Calculated properties

uncovered (111) face of rhodium, O atom (in C5O5W; bonded to C, and to Rh of the surface) of the adsorbed product of the step W(CO)5* → W(CO)4* + CO* (earlier: W(CO)6 dissociates at its bond to CO), coverage 1.01 per nm²; r²SCAN ΔSCF on r²SCAN+rVV10 geometries (remark: its lab check passed, but had no case like this; the product may have lower forms); O 1s BE (vs. E$_F$, one-point calibration to experiment): 531.09 eV
amorphous InGaZnO_x (In/Ga/Zn molar ratio 1/3/6), interstitial H (charge 0; as H on metal; nearest metals Zn at 1.7 Å, Zn at 1.7 Å, Ga at 2.5 Å, Zn at 2.9 Å and In at 3.4 Å); HSE06 on r²SCAN geometries (remark: not checked against measurements; a learned potential made the glass; the structure isn't a minimum in HSE06; this form is never the stable one in HSE06); standard deviation of the complete electron paramagnetic resonance line shape from hyperfine coupling to indium, gallium and hydrogen nuclei: 15.6 mT; overall ESR hyperfine broadening from In, Ga and H nuclei (standard deviation σ, single dominant nucleus excluded): 2.7 mT; fractional spin participation ratio in a supercell of approximately 150 atoms: 0.049
dehydrated surface of amorphous SiO$_2$ bearing strained, exposed Si centers and 1.4 free OH groups per square nanometer, reaction SiCl4 → SiCl3* + Cl* (opening one of the surface's Si-O bonds), 1.45 nm² cell; ωB97M-V//r²SCAN+rVV10 with a CCSD(T) cluster correction (remark: not checked against measurements; one patch of a glass that a learned potential made; the slab has a lower form); reaction energy to the adsorbed products, relative to the separated reactants: -1.41 eV
gas-phase reaction e + PO$_2$F → PO$_2$ + F⁺ + 2e; r²SCAN-D4//ωB97X-D3(BJ) (remark: not checked against measurements); thermochemical threshold at 0 K: 22.55 eV
3C-SiC (F-43m), Na on C's site; G₀W₀@r²SCAN + r²SCAN relaxation energies (remark: not converged with the cell's size; a charge may not be stable; not checked against measurements); charge-state transition level (2+/+) referenced to the VBM: 1.65 eV
gas-phase dissociation HfMeF → HfMe + F; B2GP-PLYP-D3(BJ)//ωB97X-D3(BJ) (remark: not checked against measurements; the spin-orbit correction may lower a closed shell slightly too much); dissociation energy at 0 K: 6.84 eV
silicon (100) surface in the 2×1 reconstruction with one chlorine atom at each end of every dimer, etch step (*Si)2(*SiCl)Si• + CH3F(g) → (*Si)2(*SiCl)SiF + CH3(g) (the dangling bond taking F from CH3F), 1.18 nm² cell; r²SCAN+rVV10; difference in outward supercell dipole between the transition state and the starting surface (TS minus surface): 0.48 e Å; Hirshfeld charge of the reacting Si in the TS: 0.10 e; Hirshfeld charge of the reacting C in the TS: 0.02 e; Hirshfeld charge of the reacting F in the TS: -0.07 e; change in outward dipole moment per cell after the reaction step and removal of any gaseous product, relative to the surface before the step: -0.07 e Å
Si2N2O (Cmc21), B on Si's site next to F on O's site, charge 0, atom: F with 1 Si at 1.61 Å, part of the defect; HSE06 ΔSCF on r²SCAN geometries (remark: such values missed their lab check, which had only other elements); F 1s core-level binding energy shift relative to substitutional F on the O site in charge state +1: -2.87 eV